[PBE+rVV10L] Mn3Ir (P63/mmc), (0001) surface, 8.1 Å film (remark: doubtful): E_vac − E_F = 5.08 eV
[DFT-PBE] NbTiS4 (P-6m2), neutral Nb vacancy, 24-atom cell: density of states within about 0.4 eV of the Fermi energy = 0.489 states/eV per atom
[DFT-PBE] B3N2P (Cm), (010) surface, 4.0 Å film: E_vac − E_F = 5.99 eV
[DFT-PBEsol] RhCo (P-6m2), Ni substituting for Co, under +2% of biaxial strain in the (0001) plane, 8.33% Ni: lattice constant a = 2.672 Å, c-axis lattice parameter = 4.088 Å, ⟨d⟩ from the doped site to its 12 NNs = 2.620 Å, per-atom volume change ΔV/V_0 = 0.043 %